First-principles data

Formula  System  Method  Remark  Lower limit of log10 of the uptake rate on Mo(110) over that on Ta2O5 (250 °C)  Lower limit of log10 of the uptake rate on Mo(110) over that on Ta2O5 (400 °C)  Upper limit of log10 of the uptake rate on Mo(110) over that on Ta2O5 (250 °C)  Upper limit of log10 of the uptake rate on Mo(110) over that on Ta2O5 (400 °C)
bare Mo(110) versus amorphous Ta2O5 with 4.7 OH per nm²  initial uptake of MoCl5 after the inhibitor ethanol (100 Pa; a full layer wherever it stays), precursor at 10 Pa  transition-state theory on optB88-vdW//r2SCAN+rVV10 (no better than guessing on published processes)  r2SCAN+rVV10 missed its lab check on sticking probabilities; first steps on ideal surfaces, not a film's selectivity; one patch of a glass that a learned potential made; the limits are for a further step that takes 1 s or no time; the slab has a lower form; this approach missed its lab check on selectivity; uptake on Mo(110) is rough; uptake on Ta2O5 is rough  1.2  1.9  16.1  16.3